DFT results

- Y3Sb2S (P-3m1), (11-20) surface plane, film thickness 12.5 Å: PBEsol density of states N(E) averaged over approximately EF ± 0.2 eV 0.344 states/eV per atom
- Ba2SnTe3 (P-3m1), (11-20) surface, 9.5 Å film: HISS+SOC CBM depth below vacuum 2.31 eV
- VCl2I (Cmcm): r2SCAN+rVV10 unit-cell edge length a 10.77 Å, length of lattice vector b 6.919 Å, cell parameter along the c axis 6.063 Å, mass density 3.659 g cm⁻³, average nearest-neighbor distance ⟨dNN⟩ 2.464 Å, average bond length from V to its 4 closest atoms 2.369 Å
- VTiNb2O8 (Imm2), substitutional S on the O site (S_O) (site 1 of 4), substituted fraction x = 1/24: mBEEF (remark: doubtful: it includes the strain energy of another functional's geometry) substitutional energy 4.21 eV